{"formula": "In2Te6Zn3", "sg": "No. 5", "xc": "r²SCAN", "density [g/cm³]": 5.57, "energy above competing phases [meV/atom]": 9, "cohesive energy [eV/atom]": 2.59}
{"formula": "C3TiZr2", "sg": "No. 164", "xc": "r²SCAN", "density [g/cm³]": 6.09, "energy above competing phases [meV/atom]": 56, "cohesive energy [eV/atom]": 7.42, "states at Fermi level [per eV per atom]": 0.13}
{"formula": "In5MgS8", "sg": "No. 216", "xc": "r²SCAN", "density [g/cm³]": 4.37, "energy above competing phases [meV/atom]": 39, "cohesive energy [eV/atom]": 3.53, "states at Fermi level [per eV per atom]": 0.20}
{"formula": "Hf3NbAl2C2", "sg": "P3m1", "xc": "r²SCAN", "density [g/cm³]": 9.19, "energy above competing phases [meV/atom]": 59, "cohesive energy [eV/atom]": 6.75, "states at Fermi level [per eV per atom]": 0.30}
{"formula": "ordered HgGeAs0.5P1.5", "sg": "No. 5", "xc": "r²SCAN", "density [g/cm³]": 6.42, "energy above competing phases [meV/atom]": 22, "cohesive energy [eV/atom]": 2.72}
{"formula": "Ca3In4Mg4", "sg": "No. 71", "xc": "r²SCAN", "density [g/cm³]": 3.79, "energy above competing phases [meV/atom]": 17, "cohesive energy [eV/atom]": 2.44, "states at Fermi level [per eV per atom]": 0.49}
{"formula": "Ba3Mn2O9Ru", "sg": "No. 8", "xc": "r2SCAN+U", "density [g/cm³]": 6.24}
{"formula": "InSn2Te3", "sg": "No. 164", "xc": "r²SCAN", "density [g/cm³]": 6.46, "energy above competing phases [meV/atom]": 44, "cohesive energy [eV/atom]": 2.91, "states at Fermi level [per eV per atom]": 0.36}
{"formula": "BiGa2Se4", "sg": "No. 126", "xc": "r2SCAN+rVV10", "density [g/cm³]": 5.85, "energy above competing phases [meV/atom]": -29, "cohesive energy [eV/atom]": 3.40}
{"formula": "Mo2O6Ta", "sg": "No. 136", "xc": "r2SCAN+rVV10", "density [g/cm³]": 7.55, "energy above competing phases [meV/atom]": 58, "cohesive energy [eV/atom]": 6.58}
{"formula": "Ga2O7Si2", "sg": "No. 15", "xc": "r²SCAN", "density [g/cm³]": 4.21, "energy above competing phases [meV/atom]": 27, "cohesive energy [eV/atom]": 5.74}
{"formula": "Al6Ca10Ge9", "sg": "No. 166", "xc": "r²SCAN", "density [g/cm³]": 3.46, "energy above competing phases [meV/atom]": -2, "cohesive energy [eV/atom]": 3.73}